DFT results

An aluminum–nitrogen divacancy (V_Al–V_N) in AlN (charge +3, spin 3/2, about Cs symmetry, nucleus: Al with 4 N at 1.87 to 1.88 Å, 1.88 Å from the atom with the most spin) was studied in DD-PBE0 on HSE06 geometries (remark: a state with opposed spins is lower; the ground state is unsure), where its quadrupole coupling eQVzz/h of ²⁷Al equals -2.38 MHz and its net spin on the atom (in its Voronoi cell) equals 0.001 electrons.